First-principles data

Formula	System	Theory	Remark	Result
bare amorphous InGaZnO4	surface In atom (bonded to 3 O, and to C of the adsorbate; 0.5 Å below the adsorbate-free surface's top heavy atom) beside reacted MgCp2 (split into C5H5Mg (on O and Zn) and C5H5 (on In)), coverage 0.86 per nm²	r²SCAN ΔSCF on r²SCAN+rVV10 geometries	its lab check passed, but had no case like this; one small patch, and a learned potential made the glass; other products may be lower	core-level In 3d5/2 binding-energy shift (relative to the substrate's own line) -0.15 eV; initial-state part of the In 3d5/2 shift (relative to the substrate's own line) -0.03 eV; final-state (screening) part of the In 3d5/2 shift (relative to the substrate's own line) -0.12 eV
SiO2 with an amorphous structure	reaction Si-O + HBr → Si-Br + H-O of one molecule with one Si-O bond, pre-reaction complex at one 1.63 Å bond chosen for a low-energy transition state, attacked Si bonded to 4 O, leaving O bonded to 2 Si, Si–O–Si angle 122°	r²SCAN+rVV10	a learned potential made the glass	distance from the attacked Si to the leaving O 1.64 Å; distance from the attacked Si to the molecule's Br 4.01 Å; distance from the molecule's Br to the transferred H 1.43 Å; distance from the leaving O to the transferred H 2.63 Å